According to r2SCAN+rVV10, a F_S center in 1T-titanium(IV) sulfide (site fraction 1/18) has a substitutional energy of -2.55 eV.
At the r2SCAN-L level, a P_C center (next to 1 Al) in Y₅Al₃C₄ in #127 (site fraction 1/16) (remark: doubtful: it includes the strain energy of another functional's geometry) shows a substitutional energy of -0.67 eV.
At the PET-OMat-S (machine-learned potential) level, a Pb_In center in barium indate in #12 (site fraction 1/8) shows a substitutional energy of 1.71 eV.
At the r2SCAN+rVV10 level, a Re_Ni center in face-centered cubic nickel (site fraction 1/27) shows a substitutional energy of 0.52 eV.
At the PBEsol level, an Au_Pb center in K₂PbSeTe in #2 (site fraction 1/6) (remark: doubtful: it relaxed to a cell whose proportions differ from the given one's by over 8%) shows a substitutional energy of 1.01 eV.
According to PBEsol, a Se_Te center in MgPd₅Te in #123 (site fraction 1/4) has a substitutional energy of 0.32 eV.
According to SCAN+rVV10, an As_Se center in Ga₂SSeTe in #9 (site fraction 1/6) (remark: doubtful: it includes the strain energy of another functional's geometry) has a substitutional energy of 1.71 eV.
According to r2SCAN, Al substituting for Sn (next to 4 Hf, 4 Nb and 1 Zr) in HfZrNb2Sn2 in I4mm (1 in 10) has a substitutional energy of 0.24 eV.
At the PBEsol level, Hf substituting for Ca in Ca2Pd4Ge3Si in C222 (1 in 6) (remark: doubtful) shows a substitutional energy of 1.26 eV.
At the r2SCAN+D3(BJ) level, an As_Sn center in stannite CCdTS (site fraction 1/4) shows a substitutional energy of 1.77 eV.
At the optB88-vdW level, a Pb_In center (site 2 of 3) in Pt₃In₂ in #194 (site fraction 1/16) (remark: doubtful: it includes the strain energy of another functional's geometry) shows a substitutional energy of 1.30 eV.
According to mBEEF, an As_O center (next to 2 Ge and 1 Si) in GeSiO₄ in #65 (site fraction 1/32) (remark: doubtful: it includes the strain energy of another functional's geometry) has a substitutional energy of 9.85 eV.